1. pristine am-InGaZnO₄ surface, surface Zn atom (bonded to 3 O, and to O of the adsorbate; 1.6 Å below the adsorbate-free surface's top heavy atom) beside intact adsorbed MeOH, 0.86 nm⁻² coverage: HSE06 ΔSCF on r2SCAN+rVV10 geometries (remark: its lab check passed, but had no case like this; one small patch, and a learned potential made the glass) core-level Zn 2p3/2 binding-energy shift (relative to the substrate's own line) 0.34 eV
2. bare w-ZnO(101̄0), surface Zn atom (bonded to 3 O; 1.0 Å below the adsorbate-free surface's top heavy atom) beside the adsorbed product of the step Hf(NEtMe)4 → Hf(NEtMe)3* + NEtMe*, 0.75 nm⁻² coverage: PBEsol ΔSCF on r2SCAN+rVV10 geometries (remark: its lab check passed, but had no case like this; the product may have lower forms) core-level Zn 2p3/2 binding-energy shift (relative to the substrate's own line) 0.63 eV